First-principles data

The C_N defect in Ti2GaN MAX phase (12.5% C) was studied in DFT (r2SCAN), where its density of states within about 0.4 eV of the Fermi level equals 0.408 states/eV per atom.
The Zn_Ga defect (site 1 of 4) in ordered MgGa4.5Al0.5 (space group P4/mmm) (1 in 18) was studied in r²SCAN+D3(BJ), where its density of states within about 0.4 eV of the Fermi level equals 0.341 states/eV per atom.
Within vdW-DF-C09, PtSeTe (space group C2/m) is found to have a density of states within about 0.4 eV of the Fermi level of 0.360 states/eV per atom.
Within r²SCAN+SOC, the Nb_Hf defect in HfPd2Cu (space group Pmmn) (1 in 8) is found to have a density of states within about 0.4 eV of the Fermi level of 0.402 states/eV per atom.
iron indium selenide (space group I-42m) was studied in DFT (PBEsol), where its density of states within about 0.4 eV of the Fermi level equals 0.391 states/eV per atom, its spin polarisation near the Fermi level equals -93.51 % and its largest spin moment on one atom equals 3.183 μB.
Within DFT (r2SCAN), the Sr_La defect in GdFeO3-type lanthanum titanium trioxide (1 in 8) is found to have a density of states within about 0.4 eV of the Fermi level of 0.445 states/eV per atom.
Within r²SCAN+SOC, the Y_La defect in LaAg2Al3 (space group P6/mmm) (1 in 9) is found to have a density of states within about 0.4 eV of the Fermi level of 0.268 states/eV per atom.
NiIn5 (space group I4/mcm) was studied in DFT (PBEsol), where its density of states within about 0.4 eV of the Fermi level equals 0.342 states/eV per atom.
Within MS-B86bl, a neutral Cu vacancy in ScCuB (space group Cmcm) (30-atom cell) is found to have a density of states within about 0.4 eV of the Fermi level of 0.379 states/eV per atom.
La2RhCo3As4 (space group C222) was studied in DFT (r2SCAN), where its density of states within about 0.4 eV of the Fermi level equals 0.554 states/eV per atom, its spin polarisation near the Fermi level equals -1.85 % and its largest spin moment on one atom equals 1.405 μB.
Y2Pd4GaGe3 (space group C222) was studied in BEEF-vdW, where its density of states within about 0.4 eV of the Fermi level equals 0.510 states/eV per atom.
D019 MoIr3 was studied in hybrid DFT (HSE06), where its density of states within about 0.4 eV of the Fermi level equals 0.474 states/eV per atom.